First-principles data

| formula | case | functional | remark | zero-point correction to the activation barrier (from the adsorbed state) [eV] | zero-point correction to the transition-state energy (relative to the separated reactants) [eV] | zero-point correction to the adsorption energy before reaction [eV] |
|---|---|---|---|---|---|---|
| hydroxylated α-cristobalite SiO2(101) (single silanols, 4.9 OH/nm²) | reaction In-O-H* + ZnEt2 → In-O-ZnEt* + C2H6 (next cycle's ligand exchange; following O-H* + InMe3 → O-InMe2* + CH4 and then O-InMe2* + H2O → O-InMe(OH)* + CH4 and then O-InMe(OH)* + H2O → O-In(OH)2* + CH4; the grafted In is bonded to one O and one OH of the surface), 1.63 nm² supercell | r2SCAN+rVV10 | the starting surface has a lower form | -0.06 | -0.04 | 0.02 |